Computed values

When K3CrPu3S8 (R-3m) is calculated with r2SCAN+rVV10, the quadrupole coupling size (Cr) is 1.80 MHz and the highest NQR line (Cr) is 0.901 MHz.

We ran r2SCAN meta-GGA on BaHgZnF6 (P312) and found that its quadrupole coupling size (Zn) is 0.574 MHz, its highest NQR line (Zn) is 0.172 MHz, its field gradient Vzz (F) is -5.90 ×10²¹ V/m² and its field gradient's asymmetry (F) is 0.50.

When NiRu2B2 (P4/mbm) is calculated with r2SCAN meta-GGA, the quadrupole coupling size (Ru) is 27.7 MHz, the highest NQR line (Ru) is 7.34 MHz, the field gradient Vzz (B) is -0.36 ×10²¹ V/m², the field gradient's asymmetry (B) is 0.52, the quadrupole coupling size (B) is 0.357 MHz and the highest NQR line (B) is 0.186 MHz.

When ZrNiZn4 (Pmma) is calculated with r2SCAN meta-GGA, the quadrupole coupling size (Ni) is 15.0 MHz and the highest NQR line (Ni) is 7.84 MHz.

When Th2Al2Se (R-3m) is calculated with r2SCAN+rVV10, the quadrupole coupling size (Al) is 0.836 MHz, the highest NQR line (Al) is 0.251 MHz, the field gradient Vzz (Se) is -2.74 ×10²¹ V/m² and the field gradient's asymmetry (Se) is 0.00.

When CsK2NpO4 (C2/m) is calculated with r2SCAN+U, the quadrupole coupling size (K) is 5.63 MHz and the highest NQR line (K) is 3.05 MHz.

When CuAmOS (P4/nmm) is calculated with r2SCAN meta-GGA, the quadrupole coupling size (O) is 0.086 MHz, the highest NQR line (O) is 0.026 MHz, the field gradient Vzz (S) is -1.08 ×10²¹ V/m², the field gradient's asymmetry (S) is 0.00, the quadrupole coupling size (S) is 1.80 MHz and the highest NQR line (S) is 0.902 MHz.

When Mg3GeI8 (R-3m) is calculated with r2SCAN+rVV10, the quadrupole coupling size (Ge) is 0.183 MHz and the highest NQR line (Ge) is 0.030 MHz.